Simulation summary

Crystal, Symmetry, Theory, Result
BaSrAg2Zn2, P-3m1, PET-OMAD-S (machine-learned potential), frequency of the lowest Γ-point optical mode (negative values denote imaginary frequencies) 61.96 cm⁻¹
In6NP2As3, P3m1, DFT (PBEsol), average volume per atom 25.0 Å^3/atom